Calculated properties

YZrInGa in F-43m / r²SCAN / density of states within about 0.2 eV of the Fermi level: 1.093 states/eV per atom / mean Fermi velocity: 3.209 10⁵ m/s